Simulation summary

At the HSE06 ΔSCF on r2SCAN geometries level, a Ga atom (neighbours O at 1.83, 1.89 and 1.93 Å; H at 1.55 Å; nearest metal Ga at 3.11 Å; 1.55 Å from the defect) at an O vacancy with one H 3.8 Å away (charge -1; as H on metal; the missing O was bonded to 3 Ga; the metals nearest to the vacant site are Ga at 1.4 Å, In at 2.1 Å, Zn at 2.4 Å, Ga at 3.3 Å and Ga at 3.4 Å) in amorphous In-Ga-Zn oxide (In:Ga:Zn = 1:3:2) (remark: not checked against measurements; a learned potential made the glass; metals trap two of the electrons, and in HSE06 such forms are almost never as stable as charge +1; without the cell's charged background, about 0.2 eV higher per unit of positive charge) shows a ΔE$_B$(Ga 2p) with respect to the pristine-film Ga average of -0.27 eV.

According to rev-vdW-DF2, an ordered monolayer of the phosphonic acid C12H11O3P (R-PO(OH)2 → RPO3H* + ½ H2, R = biphenyl-4-yl) on bare Rh(111) (4.02 molecules per nm², 2 per cell) (remark: not checked against measurements) has a reaction energy per molecule relative to the uncoated surface and gas-phase molecules (negative = favorable) of -2.27 eV, an area-normalised energy of reaction between the uncoated substrate and the vapour (negative when exothermic) of -9.1 eV/nm² and a surface work function prior to functionalisation of 5.45 eV.

According to r2SCAN, a nearest-neighbor C$_{O}$–H$_{i}$ pair in ordered Hf$_{0.5}$Zr$_{0.5}$O$_2$ (space group Pc) (O position, neighbour shell 1 Hf + 2 Zr averaging 2.11 Å, spin moment 0 μB at q = +3, 1 μB at q = +2, metastable at q = +2) (remark: it has rearranged away from the named sites; one charge is never the lowest (negative U); such values missed their lab check) has a relaxation energy in charge state +3, from the equilibrium geometry of charge state +2 of 2.29 eV, a Huang–Rhys factor for lattice relaxation after the charge-state change +2 → +3, evaluated in charge state +3 of 35, a 1D effective phonon energy ħΩ, charge +3, +3/+2 CCD of 64 meV and a 1D effective phonon energy ħΩ, charge +2, +3/+2 CCD of 42 meV.

According to r2SCAN+rVV10, polar orthorhombic (Pca21) Hf0.5Zr0.5O2 with Sr on 3.12% of the cation sites and compensating vacancies on 1.56% of the O sites ((001) film at +2% biaxial strain, one quasi-random Zr16Hf15SrO63 cell, uniform polarization reversal with the polar and spacer layers swapping roles) (remark: not checked against measurements) has an energy of the polarization-reversed state with respect to the starting state, for a fixed dopant arrangement of 11.8 meV per formula unit and a ½ΔP on switching, c-axis component of 41.9 μC/cm².

According to HSE06-D3(BJ)//r2SCAN+rVV10, the etch step (*Si)2(*SiH)SiH → the surface without it + SiH2(g) (SiH2 leaving, with its neighbour's H) on (100) silicon with a 2×1 dimer reconstruction and every dimer atom singly H-terminated (cell area 1.18 nm²) (remark: for the first to leave a perfect terrace; its k-points omit Γ, so the gap may be too wide) has a calculated E$_{LUMO}$ − E$_{HOMO}$ of the reacted thin slab (surface states counted, any gas product removed) of 1.08 eV, a top of the slab's occupied states relative to vacuum at the end of the step, with any evolved gas removed of -5.36 eV and a lowest unoccupied energy level of the slab relative to vacuum after the reaction step and removal of any gaseous product of -4.28 eV.

At the rev-vdW-DF2//r2SCAN+rVV10 level, the etch step (*O)3Si(OCH3) + HF(g) + HF(g) → (*O)3SiF + CH3OH(g) + HF(g) (HF replacing OCH3, with a second HF as the proton's relay) on low-cristobalite SiO$_2$(101) with 4.9 OCH$_3$ per square nanometre (cell area 1.63 nm²) (remark: not checked against measurements) shows a ΔE$_{ads}$ of the co-adsorbed reactant pair (negative if favorable) of -0.97 eV, an energy of reaction for infinitely separated reactants and products of -0.24 eV, a reaction energy from separated reactants to adsorbed products of -1.32 eV and a combined desorption energy of the two volatile products of 1.08 eV.

According to r2SCAN on r2SCAN+rVV10 geometries, a Si atom (in C8H20N2Si; bonded to 2 N, and to 2 Ir of the surface) of reacted SiH2(NEt2)2 (split into C8H20N2Si (on Ir) and 2 × H (on Ir)) on bare (111)-oriented iridium surface (adsorbed at a surface density of 0.63 × 10¹⁴ per cm²) (remark: other products may be lower) has a Si Bader charge (ground state) of 2.45 e, a q$_{Bader}$(Si) with the core hole (hole charge included) of 1.52 e and a gain in QTAIM electron population of the adsorbate due to the core hole (exaggerates the charge transfer) of 1.65.

At the HSE06 at r2SCAN's lattice level, a nearest-neighbor P$_{Si}$–O$_{i}$ pair in 4H-SiC (space group P6$_3$mc) (4H polytype, charge state -1, point group Cs) shows a P-O bond distance at the defect site of 1.775 angstrom.